Computed values

We ran RPBE on Mn2Rh3AgIn2(001) surface (Pmmn, orthorhombic) (slab: large) and found that its RPBE adsorption energy of O is 0.76 eV, its RPBE adsorption energy of CO is -0.75 eV and its RPBE-calculated ΔE_ads(O) − ΔE_ads(CO) is 1.51 eV.

We ran RPBE on Pd3Cu21Ag2Au10(100) surface (Pmmm, orthorhombic) and found that its RPBE adsorption energy of O is 1.19 eV, its RPBE adsorption energy of OOH is 3.76 eV and its RPBE-calculated ΔE_ads(O) − ΔE_ads(OOH) is -2.57 eV.

When the (001) surface of V3Ni10Al (C2/m) is calculated with RPBE, the RPBE adsorption energy of O is -0.11 eV, the RPBE adsorption energy of CO is -1.33 eV and the RPBE-calculated ΔE_ads(O) − ΔE_ads(CO) is 1.21 eV.

When NiPt(112) surface (I4_1/amd, tetragonal) (slab: large) is calculated with RPBE, the RPBE adsorption energy of O is 0.89 eV.

We ran RPBE on Tl2Rh5O10(010) surface (P2_1/m, monoclinic) (remark: relaxed again to a volume 9% larger than its try's) and found that its RPBE adsorption energy of O is 3.22 eV, its RPBE adsorption energy of Cl is -0.11 eV and its difference in energy of adsorption (O minus Cl) at the GGA-RPBE level is 3.33 eV.

We ran RPBE on Na2PdPtIn(001) surface (P2/m, monoclinic) (remark: relaxed again to a volume 10% larger than its try's) and found that its RPBE adsorption energy of O is 0.59 eV, its RPBE adsorption energy of CO is -1.10 eV and its RPBE-calculated ΔE_ads(O) − ΔE_ads(CO) is 1.69 eV.

We ran RPBE on the (010) surface of Ni8Al2Si (Cmmm) and found that its RPBE adsorption energy of O is -0.04 eV, its RPBE adsorption energy of C is 2.57 eV and its difference in energy of adsorption (C minus O) at the GGA-RPBE level is 2.61 eV.

When the (0001) surface of ThPt3 (P63/mmc) is calculated with RPBE, the RPBE adsorption energy of O is 0.37 eV, the RPBE adsorption energy of CO is -1.07 eV and the RPBE-calculated ΔE_ads(O) − ΔE_ads(CO) is 1.43 eV.

We ran RPBE on MnAuHg(001) surface (Amm2, orthorhombic) and found that its RPBE adsorption energy of O is 1.52 eV.

We ran RPBE on Nb2Ga2GeSi(001) surface (Amm2, orthorhombic) and found that its RPBE adsorption energy of O is -0.17 eV.

When the (0001) surface of MnCo4Pt3 (R-3m) (slab: large) is calculated with RPBE, the RPBE adsorption energy of O is 1.54 eV.

We ran RPBE on LiRh3O6(001) surface (C2/m, monoclinic) (remark: relaxed again to a c axis 12% longer than its try's) and found that its RPBE adsorption energy of O is 3.54 eV.

When Ni6HgIn(10-10) surface (P-6m2, hexagonal) is calculated with RPBE (remark: relaxed again to a volume 8% larger than its try's), the RPBE adsorption energy of O is 0.56 eV, the RPBE adsorption energy of CO is -1.52 eV and the RPBE-calculated ΔE_ads(O) − ΔE_ads(CO) is 2.08 eV.

We ran RPBE on Co3Sb(010) surface (Cmcm, orthorhombic) (slab: large) (remark: relaxed again to a b axis 7% longer than its try's) and found that its RPBE adsorption energy of O is 1.06 eV.

We ran RPBE on Li6Rh4Pt8Ge3Si3(001) surface (P4/mmm, tetragonal) and found that its RPBE adsorption energy of O is 0.54 eV, its RPBE adsorption energy of CO is -0.47 eV and its RPBE-calculated ΔE_ads(O) − ΔE_ads(CO) is 1.01 eV.

We ran RPBE on the (01-12) surface of CuRuO2 (R-3m) (remark: relaxed again to a volume 12% larger than its try's) and found that its RPBE adsorption energy of O is 1.20 eV, its RPBE adsorption energy of CO is -1.93 eV and its RPBE-calculated ΔE_ads(O) − ΔE_ads(CO) is 3.13 eV.

We ran RPBE on Au2Cd(010) surface (Cmcm, orthorhombic) and found that its RPBE adsorption energy of O is 1.98 eV, its RPBE adsorption energy of OOH is 4.12 eV and its RPBE-calculated ΔE_ads(O) − ΔE_ads(OOH) is -2.14 eV.

We ran RPBE on Ni4In2RhRuO12(100) surface (P1, triclinic) and found that its RPBE adsorption energy of O is 1.05 eV, its RPBE adsorption energy of OOH is 3.15 eV and its RPBE-calculated ΔE_ads(O) − ΔE_ads(OOH) is -2.10 eV.

We ran RPBE on CoNi2(0001) surface (R-3m, rhombohedral) (slab: large) and found that its RPBE adsorption energy of O is 0.54 eV.

When Rh2Pd5Au6Hg2Cd12(010) surface (Cmmm, orthorhombic) is calculated with RPBE, the RPBE adsorption energy of O is 2.30 eV, the RPBE adsorption energy of OOH is 4.02 eV and the RPBE-calculated ΔE_ads(O) − ΔE_ads(OOH) is -1.72 eV.

We ran RPBE on the (001) surface of PaV2Si2C (P4/mmm) and found that its RPBE adsorption energy of O is -2.01 eV.

We ran RPBE on K2MgAu9 (Pmmm, orthorhombic) (remark: +1.76 eV on another face) and found that its RPBE adsorption energy of O is 1.25 eV.

When the (100) surface of PrNi2Sb2 (P4/nmm) is calculated with RPBE, the RPBE adsorption energy of O is -1.14 eV, the RPBE adsorption energy of CO is -1.55 eV and the RPBE-calculated ΔE_ads(O) − ΔE_ads(CO) is 0.41 eV.

We ran RPBE on Tb2Tc3Ga(0001) surface (P6_3/mmc, hexagonal) and found that its RPBE adsorption energy of O is -0.89 eV, its RPBE adsorption energy of N is -1.32 eV and its difference in energy of adsorption (N minus O) at the GGA-RPBE level is -0.43 eV.

We ran RPBE on Sc3HfP4 (Cmmm, orthorhombic) (slab: large) and found that its RPBE adsorption energy of O is 0.39 eV.

We ran RPBE on HgIn4Te3(10-1) surface (P2/c, monoclinic) (remark: relaxed again to a volume 15% larger than its try's) and found that its RPBE adsorption energy of O is 0.98 eV, its RPBE adsorption energy of CO is -0.02 eV and its RPBE-calculated ΔE_ads(O) − ΔE_ads(CO) is 1.01 eV.

When In2Bi(11-20) surface (P6_3/mmc, hexagonal) is calculated with RPBE (remark: relaxed again to a volume 10% larger than its try's), the RPBE adsorption energy of O is 0.77 eV, the RPBE adsorption energy of CO is -0.01 eV and the RPBE-calculated ΔE_ads(O) − ΔE_ads(CO) is 0.78 eV.

We ran RPBE on Ru2MnSn(010) surface (Cmcm, orthorhombic) and found that its RPBE adsorption energy of O is -0.27 eV, its RPBE adsorption energy of N is -0.68 eV and its difference in energy of adsorption (N minus O) at the GGA-RPBE level is -0.41 eV.